First-principles data

BEEF-vdW run on TiNbMoCu (F-43m) finished: D(E) averaged from about 0.2 eV below to about 0.2 eV above EF = 1.025 states/eV per atom, mean Fermi velocity ⟨vF⟩ = 3.300 10⁵ m/s
GGA-PBEsol run on SnCdCu2S2Te2 (#42), under 0.5 GPa pressure finished: D(E) averaged from about 0.2 eV below to about 0.2 eV above EF = 0.082 states/eV per atom
GGA-PBEsol run on B3N2As (#156), under 2 GPa pressure finished: D(E) averaged from about 0.2 eV below to about 0.2 eV above EF = 0.105 states/eV per atom, free-carrier plasma energy averaged over all directions = 4.652 eV, basal-plane Drude plasma energy ħω_p = 5.022 eV, intraband plasma energy for polarisation parallel to the c axis = 3.807 eV, ⟨ρλ⟩ (orientational average) = 18.70 10⁻¹⁶ Ω m², basal-plane ρλ = 16.63 10⁻¹⁶ Ω m²
AM05 run on HfTi2Zn3 (P-3m1) finished: D(E) averaged from about 0.2 eV below to about 0.2 eV above EF = 0.399 states/eV per atom
HSE run on AlZr2Mg (#139) finished: D(E) averaged from about 0.2 eV below to about 0.2 eV above EF = 0.757 states/eV per atom, mean Fermi velocity ⟨vF⟩ = 4.188 10⁵ m/s
r²SCAN run on NiCuSrP2 (#119) finished: D(E) averaged from about 0.2 eV below to about 0.2 eV above EF = 0.299 states/eV per atom, free-carrier plasma energy averaged over all directions = 4.107 eV, basal-plane Drude plasma energy ħω_p = 4.180 eV, intraband plasma energy for polarisation parallel to the c axis = 3.957 eV, ⟨ρλ⟩ (orientational average) = 17.29 10⁻¹⁶ Ω m², basal-plane ρλ = 17.07 10⁻¹⁶ Ω m²
r²SCAN+SOC run on In2Ir2B (#71) finished: D(E) averaged from about 0.2 eV below to about 0.2 eV above EF = 0.306 states/eV per atom
MS2 run on Pb2BeSSe2 (#164) finished: D(E) averaged from about 0.2 eV below to about 0.2 eV above EF = 0.052 states/eV per atom